| Crystal | Space group | Theory | Spectral reflectance R(λ) at 450 nm [%] | Spectral reflectance R(λ) at 550 nm [%] | Spectral reflectance R(λ) at 633 nm [%] | Spectral reflectance R(λ) at 650 nm [%] |
|---|---|---|---|---|---|---|
| HoMgSn | No. 139 | r²SCAN | 44 | 47 | 44 | 44 |